First-principles data

At the scalar-relativistic ωB97M-V level, an isolated system of one neutral silicon atom and one neutral indium atom (lowest state found, E(AB) − E(A) − E(B)) (remark: not checked against measurements) shows an interaction energy (0.6 Å apart) of 745.7 eV, an interaction energy (0.7 Å apart) of 461.3 eV, an interaction energy (0.8 Å apart) of 284.9 eV, an interaction energy (0.9 Å apart) of 174.7 eV, an interaction energy (1 Å apart) of 109.2 eV and an interaction energy (1.1 Å apart) of 70.04 eV.
According to r²SCAN+rVV10, the reaction HF(g) → HF(surface, split or whole) on reorganized form of the bare monoclinic HfO$_2$ (001) facet after HF adsorption to a coverage of 5.7 nm⁻² (simulation cell with a 1.05 nm² cross-section parallel to the surface) (remark: not checked against measurements; a rebuilt layer, which a real surface needn't reach) has a mean reaction energy (from zero up to this coverage) of -2.27 eV and a mean reaction energy (from 2.8 per nm² up to this coverage) of -1.98 eV.
At the a collision-limit estimate on CCSD(T)//PBE0-D3(BJ) level, the gas-phase reaction ZnH(nPr) → ZnH + nPr (remark: not checked against measurements) shows a log10 of an upper bound on the high-pressure rate constant in s⁻¹ (200 °C) of -15.4, a log10 of an upper bound on the high-pressure rate constant in s⁻¹ (300 °C) of -9.5 and a log10 of an upper bound on the high-pressure rate constant in s⁻¹ (400 °C) of -5.4.
At the transition-state theory on ωB97M-V//r²SCAN+rVV10 level, the reaction Cl* + H* → HCl(g) (recombinative desorption) at an atom of a step's edge and a top atom bonded to it (Si-Cl and C-H) on otherwise H-covered 4H-SiC(000-1) with bilayer steps (2.62 nm² cell) (remark: r2SCAN+rVV10 missed its lab check on barriers; the products lie above the transition state; the saddle may be that of another motion) shows a log10 of the rate constant of crossing the barrier in s⁻¹ (1100 °C) of 1.8, a log10 of the rate constant of crossing the barrier in s⁻¹ (1350 °C) of 3.9 and a log10 of the rate constant of crossing the barrier in s⁻¹ (1600 °C) of 5.4.
At the BEEF-vdW on rev-vdW-DF2 geometries level, an ordered monolayer of the alkyne C8H6 (R-C≡CH → RCC* + ½ H2, R = phenyl) on clean molybdenum (110) surface (remark: this kind of calculation missed its lab check) shows a packing density with the lowest energy per molecule (out of 3.58, 4.09 and 4.77) of 3.58 molecules/nm².
At the rev-vdW-DF2 level, CH$_3$OH/MoSi$_2$(10$\bar{1}$1) (hexagonal phase, Si termination) (remark: this method missed its lab check on binding energies) shows a harmonic free energy of adsorption at 10 Pa (200 °C) of 0.59 eV, a harmonic free energy of adsorption at 10 Pa (300 °C) of 0.83 eV and a harmonic free energy of adsorption at 10 Pa (400 °C) of 1.07 eV.
At the HSE06-D3(BJ)//r²SCAN+rVV10 level, the reaction N-HfCl2(NH2)* + NH3 → N-HfCl(NH2)2* + HCl (co-reactant's ligand exchange; following N-H* + HfCl4 → N-HfCl3* + HCl and then N-HfCl3* + NH3 → N-HfCl2(NH2)* + HCl; the grafted Hf is bonded to one N and three NH2 of the surface) on β-Si$_3$N$_4$(0001) surface with 6.0 NH$_2$/nm² and 6.0 NH/nm² (cell cross-section 1.50 nm² parallel to the surface) (remark: r2SCAN+rVV10 missed its lab check on barriers) shows an activation barrier (from an intermediate) of 1.22 eV, a transition-state energy (relative to the separated reactants) of 0.53 eV, a reverse barrier (from the adsorbed products) of 0.97 eV and an overall barrier (largest rise from any state to a later one, desorption included) of 2.06 eV.
At the PBEsol ΔSCF on r²SCAN+rVV10 geometries level, a surface N atom (bonded to H and 3 Al; level with the adsorbate-free surface's top heavy atom) beside reacted HCOOH (split into CHO2 (on Al) and H (on N)) on bare AlN(10-10) (coverage 1.08 per nm²) (remark: its lab check passed, but had no case like this; other products may be lower) shows a core-level N 1s binding energy (from the vacuum level of the adsorbate-free surface, calibrated to one measured line) of 403.01 eV and a core-level N 1s binding-energy shift (relative to the substrate's own line) of 1.66 eV.
According to rev-vdW-DF2, CH$_3$CO adsorbed on RhAl(110) exposing both Al and Rh atoms (remark: this method missed its lab check) has a formation energy (against CH4(g), H2O(g) and H2(g)) of 1.54 eV.
According to optB88-vdW//rev-vdW-DF2, the dissociation of adsorbed PH$_3$ into adsorbed PH$_2$ and H on Ir(111) (remark: the same calculation in rev-vdW-DF2 missed its lab check; the saddle is mainly another motion than the bond's breaking) has an activation barrier from the adsorbed reactant of 0.35 eV and an energy of the transition state relative to the gas-phase reactant of -1.53 eV.
At the BEEF-vdW + harmonic transition-state theory on rescaled rev-vdW-DF2 geometries and vibrations level, inward diffusion of H at the Rh(111) surface (1.8 H atoms/nm², from its most stable site up to 2.15 Å deep to that 2.15 to 4.3 Å deep, no tunneling) shows a log10 of the rate constant in s⁻¹ (200 °C) of 6.6, a log10 of the rate constant in s⁻¹ (300 °C) of 7.8 and a log10 of the rate constant in s⁻¹ (400 °C) of 8.5.
According to optB88-vdW//r²SCAN+rVV10, the reaction Mo(NtBu)2(NMe2)2 → Mo(NtBu)2(NMe2)* + NMe2* (Mo(NtBu)2(NMe2)2 = bis(tert-butylimido)bis(dimethylamido)molybdenum) at a full inhibitor layer of butylphosphonic acid (bound by BuPO3H2 → PC4H10O3* + ½ H2; 5.6 per nm²) on TiN(100) (clean surface) (cell footprint 1.78 nm²) (remark: not checked against measurements; a surface atom is drawn up, over an unknown barrier; from a constrained structure, not a true saddle; its electronic state is in doubt; the inhibitors move aside, over an unknown barrier) has a transition-state energy (relative to the separated reactants) of 8.57 eV, an activation barrier (from the adsorbed state) of 9.39 eV and a shift of the transition-state energy by the inhibitor (inhibited less uninhibited surface, each at its best site) of 11.19 eV.
According to RPBE//r²SCAN+rVV10, the reaction Y(NH3)* + 3 F* → Y vacancy + YF3(NH3)(g) at a top Y atom (originally bonded to 8 F) on (010) surface of YF$_3$ (simulation cell with a 1.66 nm² cross-section parallel to the surface) (remark: not checked against measurements) has a desorption energy of the etch product of 2.95 eV.
At the r²SCAN+rVV10 level, SiH2(NHtBu)2 adsorbed on α-cristobalite SiO2(101) with 2.4 OSiMe3 and 2.4 OH per nm² (molecular adsorption, coverage 0.61 nm⁻²) (remark: not checked against measurements; distant slab atoms move, so it may depend on the cell's size; one of several forms of this termination) shows an adsorption energy (negative if bound) of -0.54 eV.
According to r²SCAN+rVV10, pyrrole adsorbed on bare W(110) (molecular adsorption, coverage 0.88 nm⁻²) (remark: this method missed its lab check) has an adsorption energy (negative if bound) of -2.74 eV.
According to RPBE ΔSCF on r²SCAN+rVV10 geometries, a surface O atom (bonded to 2 Ru, and to Si of the adsorbate; 0.6 Å above the adsorbate-free surface's top heavy atom) beside intact adsorbed SiCl2 on Ru(0001)-(2×2) with 0.25 ML of O in hcp sites (at a coverage of 0.99/nm²) (remark: its lab check passed, but had no case like this; a bond of the surface opens) has a core-level O 1s binding energy (from the Fermi level, calibrated to one measured line) of 529.97 eV.
According to harmonic transition-state theory on rev-vdW-DF2, the dissociation of adsorbed CH$_3$CHC(O)CHCHCHCH into adsorbed CH$_2$CHC(O)CHCHCHCH and H on Ni(111) (remark: this method missed its lab check on barriers; close to its periodic image, so may depend on the cell's size) has a log10 of the forward rate constant in s⁻¹ (200 °C) of 8.5, a log10 of the forward rate constant in s⁻¹ (300 °C) of 9.3, a log10 of the forward rate constant in s⁻¹ (400 °C) of 9.8 and a log10 of the backward rate constant in s⁻¹ (300 °C, per site at unit coverages) of 6.4.
At the HSE06 hybrid DFT level, the (v$_{\mathrm{Ga}}$–Ge$_{\mathrm{Ga}}$) defect complex in gallium mononitride (GaN) (charge +1, spin 3/2, about C1 symmetry, nucleus: Ga with 4 N at 1.93 to 1.94 Å, 1.93 Å from the atom with the most spin) (remark: the ground state is unsure; the isotropic part lacks core polarization) shows an isotropic ⁶⁹Ga hyperfine coupling a of -35.2 MHz and an axial ⁶⁹Ga hyperfine coupling b (A∥ = a + 2b) of -0.39 MHz.
According to r²SCAN+rVV10, a single H adatom on Cu(100) has a distance to the nearest Cu atom (at the easiest hop's saddle) of 1.64 Å, a height above the clean surface's outermost atom (at the easiest hop's saddle) of 1.10 Å, a Bader charge (at the easiest hop's saddle) of -0.29 e and a magnitude of its Hirshfeld spin moment (at the easiest hop's saddle) of 0.00 μB.
According to HSE06 hybrid DFT, o-HfO$_2$:Zr (Pca2₁, 25% of cations) with the dopants filling successive neighbouring cation planes stacked along [100] (zero external stress, Hf$_{24}$Zr$_8$O$_{64}$ periodic cell, one domain, index 1 for the long axis and 3 for the polar axis, pointing along P relative to fluorite) (remark: not checked against measurements) has an elastic constant C44 of 98 GPa, an elastic constant C55 of 91 GPa and an elastic constant C66 of 133 GPa.
At the r²SCAN-D4//ωB97X-D3(BJ) level, the reaction SnCl$_2$(C$_2$H$_4$)(g) + e⁻ → SnCl$_2$(g) + C$_2$H$_4$⁺(g) + 2e⁻ (remark: not checked against measurements) shows a thermochemical threshold energy at 0 K of 10.53 eV.
According to r²SCAN+rVV10, a polar o-phase (Pca21) Hf$_{0.5}$Zr$_{0.5}$O$_2$ (111) layer between two grounded Rh (111) contacts (4 cation planes thick, ordered alloy, fcc Rh strained to fit the film, abrupt single-domain model, polarization counted from cubic fluorite, at the interface that the polarization points away from) (remark: not checked against measurements) has an areal density of contacts from the film's O to the electrode's Rh of 11.0 per nm², a shortest length of contacts from the film's O to the electrode's Rh of 1.97 Å, a mean length of contacts from the film's O to the electrode's Rh of 2.18 Å, an areal density of contacts from the film's Zr to the electrode's Rh of 17.7 per nm², a shortest length of contacts from the film's Zr to the electrode's Rh of 2.94 Å and a mean length of contacts from the film's Zr to the electrode's Rh of 3.45 Å.
According to PBE0-D3(BJ), the gas-phase reaction TaBr5 + H2 → TaHBr4 + HBr has a magnitude of the transition state's imaginary frequency of 72 cm-1, a H-H distance in the transition state (breaking bond) of 1.272 Å, a Ta-Br distance in the transition state (breaking bond) of 3.184 Å, a Br-H distance in the transition state (forming bond) of 1.512 Å and a Ta-H distance in the transition state (forming bond) of 1.782 Å.
According to DFT-LDA, a rutile TiO$_2$ supercell (8 formula units) with 4 Te substituting for Ti (stress-free P1 structure, single quasirandom configuration, undistorted rutile axes chosen so that a ≤ b) (remark: the same calculation in r2SCAN+rVV10 missed its lab check; functionals give different forms of the rutile cell; the cell is polar, so this may be a frozen ferroelectric's response; undoped rutile TiO2 comes out much too soft) has a soft-mode frequency along a of 207 cm-1, a soft-mode frequency along b of 248 cm-1, a soft-mode frequency along c of 153 cm-1, a soft-mode share of the ionic permittivity along a of 0.16, a soft-mode share of the ionic permittivity along b of 0.14 and a soft-mode share of the ionic permittivity along c of 0.13.
At the r²SCAN+rVV10 with HSE06 band edges level, a Ta$_{\mathrm{In}}$ center in indium monoarsenide (InAs) (optimal growth conditions for doping, Ta at -0.95 eV and In at -0.35 eV on a chemical-potential scale where the pure elements are 0) (remark: not checked against measurements) shows a formation energy with Fermi level at valence band top (charge +2) of 1.55 eV, a formation energy with Fermi level at valence band top (charge +1) of 1.93 eV and a formation energy with Fermi level in mid gap of 1.98 eV.
According to r²SCAN-D4//ωB97X-D3(BJ), the gas-phase reaction WF6 + Si(NH2)4 → W(NHSi(NH2)3)F5 + HF (second reactant: a molecular model of an amino group; surface modeled: silicon nitride) (remark: not checked against measurements) has a reaction enthalpy at 298 K of 41.7 kJ/mol.
According to r²SCAN+rVV10, the perovskite phase of PbTiO$_3$ ((001) film, -2% epitaxial strain, P4mm structure) (remark: not checked against measurements) has a strain energy relative to the stress-free cell of 4.0 meV per formula unit and a mean in-plane stress (positive if tensile) of 1.4 GPa.
According to r2SCAN meta-GGA, a Zn atom (with a share of the trapped electrons; neighbours O at 1.94, 2.04 and 2.42 Å; nearest metal Ga at 2.49 Å; 1.68 Å from the defect) at an O vacancy (charge 0; the missing O was bonded to 1 Ga and 2 Zn; nearest metals Zn at 1.7 Å, Ga at 1.9 Å, Zn at 2.5 Å, Zn at 3.3 Å and Ga at 3.8 Å) in amorphous InGaZnO$_4$ with a low mass density of 5.53 g cm⁻³ (remark: a learned potential made the glass; it may ionize in a larger cell) has a gain of s electrons in the atom's sphere (relative to the same atom without the defect) of 0.05.
According to DD-r²SCAN, interstitial C in zinc-blende SiGe (space group F-43m) (an ordered alloy, net spin 1 μB at charge +1 and 0 μB at charge 0) (remark: such values missed their lab check) has a vertical emission energy if radiative (electron capture at charge +1) of 0.71 eV, a vertical photoionization energy (electron release from charge 0) of 0.93 eV, a vertical emission energy if radiative (hole capture at charge 0) of 0.17 eV and a vertical photoionization energy (hole release from charge +1) of 0.38 eV.
According to r²SCAN on r²SCAN+rVV10 geometries, a C atom (in C4F5; bonded to 2 C and F) of reacted hexafluorobutadiene (split into C4F5 (on Si) and F (on Si)) on (2×1)-reconstructed Si(100) surface with one Si–OH and one Si–H per dimer, all Si–OH on the same side of the row (at a coverage of 0.85/nm²) (remark: other products may be lower) has a Bader charge of C (ground state) of 0.79 e, a Bader charge of C (with the core hole, counting its charge) of -0.54 e and an adsorbate's gain of Bader electrons with the core hole (which overstates the charge transfer) of 0.18.
At the HSE06 hybrid DFT level, (Be, Hf)-codoped w-AlN with Be on 12.5% and Hf on 12.5% of cation sites (no applied stress, one SQS realization with cell contents Al$_{36}$Be$_6$Hf$_6$N$_{48}$, uniformly poled (one domain)) (remark: not checked against measurements) shows a piezoelectric constant e33 of 2.15 C/m², a piezoelectric constant e31 of -0.77 C/m², a piezoelectric constant e15 of -0.20 C/m² and a piezoelectric constant e31,f of a clamped film of -1.75 C/m².
According to HSE06 on r²SCAN geometries, a Zn atom (bonded to 4 O; 2.97 Å from the defect) at an O vacancy (charge +2; the missing O was bonded to 4 Zn; nearest metals Zn at 1.7 Å, Zn at 2.1 Å, Zn at 2.9 Å, Zn at 2.9 Å and Zn at 3.0 Å) in amorphous In-Zn-O with In:Zn = 1:5 (remark: such values missed their lab check; a learned potential made the glass) has a quadrupole coupling C_Q of ⁶⁷Zn of 17.0 MHz.